DFT results

DFT-PBEsol gives Cs2Li2BrCl3 (P-4m2) a heat of formation of -1.90 eV per atom.

DFT (LDA) predicts that a sheet of WTe2 (Pmn21) (1 layer) (remark: doubtful: it includes the strain energy of another functional's geometry) has a heat of formation of -0.06 eV per atom.

rSCAN predicts that NbRuO4 (P21/c) (remark: doubtful: it includes the strain energy of another functional's geometry) has a heat of formation of -1.89 eV per atom.

DFT-PBE gives monoclinic Pb4Sn2SeSTe4 (Cm, #8) (remark: doubtful: it includes the strain energy of another functional's geometry) a heat of formation of -0.38 eV per atom.

PET-OMat-S (machine-learned potential) predicts that monoclinic Ti3Cr2N5 (C2/m, #12) has a heat of formation of -1.24 eV per atom.

DFT-PBEsol gives rhombohedral YZnPO (R-3m, #166) a heat of formation of -1.94 eV per atom.

DFT-PBE gives monoclinic Zr3WCoRuSi3 (Pm, #6) a heat of formation of -0.79 eV per atom.

DFT-PBEsol gives an atomically thin sheet of ZrSnS2TeSe a heat of formation of -0.76 eV per atom.

DFT-PBEsol gives orthorhombic Ta3WN4 (Imm2, #44) a heat of formation of -1.11 eV per atom.

optB88-vdW predicts that IrTe2 (P-3m1) has a heat of formation of -0.07 eV per atom.

PBE+D3(BJ) predicts that monoclinic InGa2Al2P5 (Pm, #6) (remark: doubtful: it includes the strain energy of another functional's geometry) has a heat of formation of -0.41 eV per atom.

PBE+D3 gives Al2SeS (P63mc) (remark: doubtful: it includes the strain energy of another functional's geometry) a heat of formation of -0.81 eV per atom.

DFT-r2SCAN gives orthorhombic Hf2Zr2TaNbN6 (Amm2, #38) a heat of formation of -1.64 eV per atom.

PET-OMat-S (machine-learned potential) predicts that orthorhombic Ta4Nb4C7P (Imm2, #44) has a heat of formation of -0.21 eV per atom.

DFT-PBEsol predicts that orthorhombic PtNiGeSi (Pmn21, #31) has a heat of formation of -0.53 eV per atom.

WC predicts that monoclinic Na3Li3Cl4Br2 (C2/m, #12) (remark: doubtful: it includes the strain energy of another functional's geometry) has a heat of formation of -1.77 eV per atom.

DFT-r2SCAN gives monoclinic Ge4STe3 (Cm, #8) a heat of formation of -0.05 eV per atom.

DFT-r2SCAN predicts that In3Ga5As8 (Cm) has a heat of formation of -0.41 eV per atom.

DFT-PBEsol predicts that rhombohedral TiCrCN (R3m, #160) (remark: not the ground state) has a heat of formation of -0.82 eV per atom.

PET-MAD-S 1.6+D3(BJ) (machine-learned potential) predicts that orthorhombic Sb2SeSI2 (Pmc21, #26) has a heat of formation of -0.51 eV per atom.

PW91 gives Na2SrCdSb2 (Pmc21) (remark: doubtful: it includes the strain energy of another functional's geometry) a heat of formation of -0.63 eV per atom.

PBEsol+D3 gives an atomically thin sheet of 1T-tin diselenide (thickness 1 layer) a heat of formation of -0.27 eV per atom.

DFT-PBE gives orthorhombic PtNi5 (Pmmm, #47) a heat of formation of -0.02 eV per atom.

DFT-PBEsol predicts that rhombohedral K4CdP2 (R-3m, #166) has a heat of formation of -0.34 eV per atom.